| crystal | symmetry | case | method | remark | result |
|---|---|---|---|---|---|
| LiGa | Fd-3m, cubic | - | r2SCAN | - | density of states within about 0.2 eV of the Fermi energy 0.132 states/eV per atom |
| AgGaO2 | R3m | - | LDA | doubtful | density of states within about 0.2 eV of the Fermi energy 0.195 states/eV per atom |
| TiTaNb₂N₄ | P4/mmm, tetragonal | - | PBE | - | density of states within about 0.2 eV of the Fermi energy 0.451 states/eV per atom |
| ordered Sn₀.₅Ge₀.₅ | I-4m2, tetragonal | under an applied pressure of 4 GPa | r2SCAN | - | density of states within about 0.2 eV of the Fermi energy 0.381 states/eV per atom; mean Fermi speed 13.35 10⁵ m/s |
| CuInO₂ | P4mm, tetragonal | - | PBE+D3(BJ) | - | density of states within about 0.2 eV of the Fermi energy 0.301 states/eV per atom; mean Fermi speed 5.553 10⁵ m/s |
| TiIrSi₂ | Pmmm, orthorhombic | - | PBE | - | density of states within about 0.2 eV of the Fermi energy 0.532 states/eV per atom; mean Fermi speed 4.380 10⁵ m/s |
| AgSnAs | P42/mmc | on the lattice of AgPbAs | r2SCAN | - | density of states within about 0.2 eV of the Fermi energy 0.283 states/eV per atom |
| ordered SrGa₁.₅Al₂.₅ | P2, monoclinic | [001] axis strained by -3.6%, remaining dimensions unchanged | PBEsol | - | density of states within about 0.2 eV of the Fermi energy 0.222 states/eV per atom; total energy per atom referenced to zero strain 10.91 meV/atom; uniaxial stress σ (positive in tension) -4.657 GPa |
| GaVC₂ | P3m1, trigonal | [0001] axis strained by +4.5%, remaining dimensions unchanged | PBE | doubtful | density of states within about 0.2 eV of the Fermi energy 0.270 states/eV per atom |
| AlNbC₂ | P3m1, trigonal | - | PBE | - | density of states within about 0.2 eV of the Fermi energy 0.154 states/eV per atom |
| LiHgCl3 | Pm-3m | - | TPSS | - | density of states within about 0.2 eV of the Fermi energy 0.059 states/eV per atom |
| VW₂Ge₃Si₃ | I4mm, tetragonal | - | optB88-vdW | - | density of states within about 0.2 eV of the Fermi energy 0.320 states/eV per atom |
| Zr₃NbC₄ | R-3m, rhombohedral | -1% isotropic strain within the (0001) plane | WC | - | density of states within about 0.2 eV of the Fermi energy 0.272 states/eV per atom |
| SbTaBi2I2 | P-6m2 | - | PBE+D3(BJ) | - | density of states within about 0.2 eV of the Fermi energy 0.692 states/eV per atom |
| Sn₂PtTe₆ | P-3m1, trigonal | - | LDA | - | density of states within about 0.2 eV of the Fermi energy 0.524 states/eV per atom |
| AgCuAu | I4mm, tetragonal | - | PW91 | - | density of states within about 0.2 eV of the Fermi energy 0.295 states/eV per atom |